tetragonal Ba5Mg4Ga (P4/mmm) | r2SCAN meta-GGA | wavelength of the reflectance dip 700 nm | reflectance at the dip 49 %
orthorhombic La4IrS3 (Cmmm) | r2SCAN+rVV10 | wavelength of the reflectance dip 580 nm | reflectance at the dip 18 %
La4YSb5 (I4/m) | r2SCAN+rVV10 | wavelength of the reflectance dip 650 nm | reflectance at the dip 36 %
Rb4Ag3Cl10 (I4/mmm) | r2SCAN+rVV10 | wavelength of the reflectance dip 420 nm | reflectance at the dip 1 %
orthorhombic Mg3AuZn2 (Cmmm) | r2SCAN meta-GGA | wavelength of the reflectance dip 410 nm | reflectance at the dip 75 %
orthorhombic MoNi (Cmcm) | r2SCAN meta-GGA | wavelength of the reflectance dip 750 nm | reflectance at the dip 62 %
rhombohedral CaLa3Rh8 (R3m) | r2SCAN meta-GGA | wavelength of the reflectance dip 480 nm | reflectance at the dip 50 %
orthorhombic YNbNi (Pmmn) | r2SCAN meta-GGA | wavelength of the reflectance dip 460 nm | reflectance at the dip 52 %
tetragonal La2Pd3PtGe4 (P-4m2) | r2SCAN meta-GGA | wavelength of the reflectance dip 410 nm | reflectance at the dip 32 %
Mg6In5Sb (P2/m) | r2SCAN meta-GGA | wavelength of the reflectance dip 660 nm | reflectance at the dip 74 %
La4BiSb2P (P2/m) | r2SCAN+rVV10 | wavelength of the reflectance dip 580 nm | reflectance at the dip 32 %
ScCoPdSn (F-43m) | r2SCAN meta-GGA | wavelength of the reflectance dip 390 nm | reflectance at the dip 38 %
rhombohedral SrScBi2 (R-3m) | r2SCAN+rVV10 | wavelength of the reflectance dip 410 nm | reflectance at the dip 30 %
ZrAl2Si (I-4m2) | r2SCAN meta-GGA | wavelength of the reflectance dip 480 nm | reflectance at the dip 52 %
rhombohedral GaSbTe2 (R-3m) | r2SCAN+rVV10 | wavelength of the reflectance dip 570 nm | reflectance at the dip 69 %
YZr2Rh3 (P4/mmm) | r2SCAN meta-GGA | wavelength of the reflectance dip 480 nm | reflectance at the dip 36 %
tetragonal La2NiZn3Ge4 (P-4m2) | r2SCAN meta-GGA | wavelength of the reflectance dip 410 nm | reflectance at the dip 47 %
V2MnFe (P4/mmm) | r2SCAN meta-GGA | wavelength of the reflectance dip 630 nm | reflectance at the dip 47 %
La3Y3ScSe8 (R-3m) | r2SCAN+rVV10 | wavelength of the reflectance dip 470 nm | reflectance at the dip 10 %
tetragonal ZrPtAl5 (P4/mmm) | r2SCAN meta-GGA | wavelength of the reflectance dip 460 nm | reflectance at the dip 46 %
cubic TiNiCuIn (F-43m) | r2SCAN meta-GGA | wavelength of the reflectance dip 610 nm | reflectance at the dip 42 %
Sr2Ca6IrAu (Fm-3m) | r2SCAN meta-GGA | wavelength of the reflectance dip 550 nm | reflectance at the dip 47 %
MoCr4Ga (F-43m) | r2SCAN meta-GGA | wavelength of the reflectance dip 610 nm | reflectance at the dip 58 %
orthorhombic Fe3Co5 (Fmmm) | r2SCAN meta-GGA | wavelength of the reflectance dip 600 nm | reflectance at the dip 53 %
tetragonal Fe2Co5Ir (I4/mmm) | r2SCAN meta-GGA | wavelength of the reflectance dip 470 nm | reflectance at the dip 54 %
cubic Co2HfSi (Fm-3m) | r2SCAN meta-GGA | wavelength of the reflectance dip 410 nm | reflectance at the dip 44 %
tetragonal Mg2ZrCo (P4mm) | r2SCAN meta-GGA | wavelength of the reflectance dip 550 nm | reflectance at the dip 51 %
hexagonal MnRhZn6 (P-6m2) | r2SCAN meta-GGA | wavelength of the reflectance dip 510 nm | reflectance at the dip 43 %
rhombohedral Ca2Ni3Ge (R-3m) | r2SCAN meta-GGA | wavelength of the reflectance dip 400 nm | reflectance at the dip 34 %
ScPdGa (P63/mmc) | r2SCAN meta-GGA | wavelength of the reflectance dip 470 nm | reflectance at the dip 42 %
PdAu2O4 (P4/ncc) | r2SCAN meta-GGA | wavelength of the reflectance dip 580 nm | reflectance at the dip 31 %
KZnIn6 (P4/mmm) | r2SCAN meta-GGA | wavelength of the reflectance dip 480 nm | reflectance at the dip 64 %